Calculated properties

Formula & System & Method & Remark & Lower limit of log10 of the uptake rate on Cu(111) over that on SiOCH (150 °C) & Upper limit of log10 of the uptake rate on Cu(111) over that on SiOCH (150 °C) \\
\hline
Cu(111) (bare) versus SiOCH, represented by methylated amorphous SiO$_2$ with 2.8 Si–CH$_3$ and 1.4 OH per nm² & initial uptake of bis(ethylcyclopentadienyl)ruthenium after the inhibitor diethyl sulfide (100 Pa; a layer with a one-molecule gap in each cell wherever it stays), 10 Pa precursor partial pressure & transition-state theory on r2SCAN+rVV10 (no better than guessing on published processes) & this method missed its lab check on sticking probabilities; first steps on ideal surfaces, not a film's selectivity; one patch of a glass that a learned potential made; the limits are for a further step that takes 1 s or no time; the slab may have a lower form; this approach missed its lab check on selectivity; uptake on Cu(111) is rough; uptake on SiOCH may be too high & 16.4 & 22.8 \\